vdW-DF2 gives Ni substituting for Pt (site 2 of 2) in FePt3 (P4/mmm) (1 in 24) (remark: doubtful) a net spin moment of the cell of 0.527 μB.
DFT-PBEsol gives the (101) surface of tetragonal NbRh (P4/mmm) (d_slab = 4.6 Å) (remark: doubtful: the cells may differ in a second way, such as a distortion that only some of them made, so their differences needn't come from the stated change) a surface energy of 2.33 J/m².
DFT-r2SCAN gives an Ir dopant on a Ru site in tetragonal Nb6MoRu (I4/mmm) (1 in every 4 substituted) a density of states within about 0.4 eV of the Fermi level of 0.673 states/eV per atom.
HSE12 gives the (11-20) surface of trigonal RbKZn2P2 (P-3m1) (d_slab = 10.1 Å) a calculated smallest direct gap of 2.188 eV.
MGGAC predicts that an Au dopant on a Mg site in tetragonal MgHfN2 (I4_1/amd) (1 in every 8 substituted) has a largest spin moment on one atom of 0.365 μB.
HISS predicts that a thin (100)-oriented layer of Ti7Nb3 (with a thickness of about 13 Å, orientation given in the ordered crystal's own axes) has a work function of 3.76 eV.
DFT-PBEsol gives the (110) surface of B1 GaN (d_slab = 10.5 Å) a work function of 4.75 eV. Experiment gives GaN (P63mc) a work function of 4.1 eV.
DFT-r2SCAN predicts that W substituting for Ta (next to 6 Mo and 2 Ta) in Ta2Mo (P-3m1) (1 in 24) has a density of states within about 0.4 eV of the Fermi level of 0.907 states/eV per atom.